ωB97M-V/SMD//B3LYP-D4 run on saddle point for breaking the Mo-O bond of the MoO2(OH)-OMoO2OH cluster (MoO3 model) by the OH⁻ anion in water, no further explicit waters, etchant at 1 mol/L, hydrolysis; at this point: Mo-O breaks finished: Wiberg index of the scissile Mo–O bond to the leaving group = 0.07, IAO-derived charge of the molybdenum center = 1.93 e, q_IAO(leaving O) = -0.78 e
ωB97M-V/SMD//B3LYP-D4 run on intermediate 2 of the MoO2(OH)-OMoO2OH + HF2⁻ reaction in water (Mo–O scission, cluster model of MoO3), 4 further explicit waters, etchant at 1 mol/L, a path on which the metal first binds the new group; at this point: with the bond whole and a new group other than water on the metal finished: Wiberg index of the scissile Mo–O bond to the leaving group = 0.66, IAO-derived charge of the molybdenum center = 1.95 e, q_IAO(leaving O) = -0.81 e
ωB97M-V/SMD//B3LYP-D4 run on first transition state (TS1) in the aqueous reaction of F⁻ with MoO2(OH)-OMoO2OH (MoO3 model cluster, Mo-O scission), 4 further explicit waters, etchant at 1 mol/L, a path on which the metal first binds the new group; at this point: Mo-F forms and H transfer finished: Wiberg index of the scissile Mo–O bond to the leaving group = 0.81, IAO-derived charge of the molybdenum center = 1.92 e, q_IAO(leaving O) = -0.83 e, Wiberg bond order of the Mo–F bond being formed = 0.05